DFT results

Compound, Case, Method, Remark, Stable charge with the Fermi level at the VBM of In0.5Ga0.5As [e], Stable charge with the Fermi level at the CBM of In0.5Ga0.5As [e]
In on Al's site near the interface of Al2O3 on As-terminated In0.5Ga0.5As(001), "0.4 Å into the amorphous Al2O3 from interface 1, the upper As-terminated (001) face of In0.5Ga0.5As against Al2O3, at a site bonded to 4 O", HSE06, one site in one model; shallow levels aren't counted; includes a wider rearrangement of the stack, 0.00, -2
P_In near the interface of pseudomorphic In0.5Ga0.5As on InP(001), "1.0 Å into the InP from interface 1, at a site bonded to 2 As + 2 P", r²SCAN, one site in one model; shallow levels aren't counted, 2, 1